## amorphous In-Ga oxide (In:Ga = 1:2), O atom (neighbours Ga at 1.88 Å (which has 4 O), Ga at 1.90 Å (4 O), Ga at 1.91 Å (4 O); 2.08 Å from the defect) at an O vacancy (charge +2; the missing O was bonded to 3 Ga; nearest metals Ga at 2.0 Å, Ga at 2.1 Å, Ga at 2.2 Å, In at 3.2 Å and Ga at 3.7 Å)
r²SCAN ΔSCF results
remark: not checked against measurements; a learned potential made the glass; includes a lasting rearrangement of the glass; without the cell's charged background, about 0.2 eV higher per unit of positive charge
oxygen 1s core-level binding energy minus its mean value in the film without defects: 1.14 eV

## homogeneous gas reaction in which In(CH3)3 and SiCl(CH3)3 swap ligands to yield In(CH3)2Cl and Si(CH3)4
transition-state theory with Eckart tunneling on ωB97M-V//ωB97X-D3(BJ) results
remark: not checked against measurements
high-pressure-limit log₁₀(reaction efficiency per collision) at 100 °C: -24.1
high-pressure-limit log₁₀(reaction efficiency per collision) at 200 °C: -20.4
high-pressure-limit log₁₀(reaction efficiency per collision) at 300 °C: -17.9
high-pressure-limit log₁₀(reaction efficiency per collision) at 400 °C: -16.2